Computed values

At the DFT-PBEsol level, the band of the symmetric Si-N stretch of N bonded to two C and Si (mixed with the symmetric N-C stretch of CH3 bonded to N; one mode per cell) at the reacting site after the step O-SiMe3* + SiH(NMe2)3 → O-SiH(NMe2)2* + SiMe3(NMe2) (earlier: SiMe3(NMe2) binds at O-H and loses NMe2 as HNMe2) on α-cristobalite SiO₂(101) with a single-silanol density of 4.9 nm⁻² (cell area 1.6 nm²) (remark: such values missed their lab check in r2SCAN+rVV10; the product may have lower forms) shows a harmonic frequency of 597 cm⁻¹.